[PET-OMat-S (machine-learned potential)] HgIn₄Sb₄S [R3m]: formation energy = -0.1 eV/atom
[HSE06] TiZr2Cu [P4mm] (remark: doubtful: it includes the strain energy of another functional's geometry): formation energy = 0.0 eV/atom
[PET-OMat-S (machine-learned potential)] InGaTi₅Sb₇ [R3m]: formation energy = 0.0 eV/atom
[r2SCAN] Ru₄IrNiAl₆ [P4mm]: formation energy = -0.8 eV/atom
[PBEsol] Al₄CN₂S [I4̄2m]: formation energy = -0.9 eV/atom
[HSE06] ZnNi₃S₄ [P4̄3m] (remark: doubtful: it includes the strain energy of another functional's geometry): formation energy = -0.1 eV/atom
[SevenNet-l3i5 (machine-learned potential)] Mg₃Ag₂P₂S [P4/mmm]: formation energy = -0.5 eV/atom
[r2SCAN] BaCaCu₈As₄ [C2/m]: formation energy = -0.4 eV/atom
[SevenNet-l3i5 (machine-learned potential)] MoCo₅Pt₆ [Immm]: formation energy = -0.2 eV/atom
[LDA] potassium dititanate [C2/m] (remark: doubtful: it includes the strain energy of another functional's geometry): formation energy = -3.0 eV/atom
[LDA] C₅H₄N₂Se₂ [P2₁/m] (remark: doubtful: it includes the strain energy of another functional's geometry): formation energy = 0.1 eV/atom
[rev-vdW-DF2] 2H-WSSe [P63mc]: formation energy = -0.8 eV/atom
[PBEsol] ZrCrAs [Pnma]: formation energy = -0.7 eV/atom
[PBEsol] Ga2Al2B3Sb7 [R3m]: formation energy = 0.3 eV/atom
[vdW-DF-cx] Ni₃AuSn₂ [P3m1] (remark: doubtful: it includes the strain energy of another functional's geometry): formation energy = -0.1 eV/atom
[PBEsol] Mn₂Ni₂PdCu [I4/mmm], I4/mmm ordering, 67% unlike pairs: formation energy = 0.0 eV/atom
[LAK] MgSc₂Ge₂ [P4/mbm] (remark: doubtful: it includes the strain energy of another functional's geometry): formation energy = -0.7 eV/atom
[r²SCAN+D3(BJ)] AlB₃N₃P [Imm2]: formation energy = -0.7 eV/atom
[r2SCAN] Ga4AlSb2As3 [Imm2]: formation energy = -0.4 eV/atom
[PBEsol] CrAgNi₂ [F222]: formation energy = 0.3 eV/atom
[GAM] Y₃Pt₂In₃ [P6̄2m] (remark: doubtful: it includes the strain energy of another functional's geometry): formation energy = -0.6 eV/atom
[vdW-DF-cx] Cs₃InF₆ [I4/mmm] (remark: doubtful: it includes the strain energy of another functional's geometry): formation energy = -3.0 eV/atom
[MACE-MPA-0 (machine-learned potential)] Ba4O3 [R-3m]: formation energy = -2.2 eV/atom
[PBEsol] Ta₂Ru₇Co [P3m1]: formation energy = 0.1 eV/atom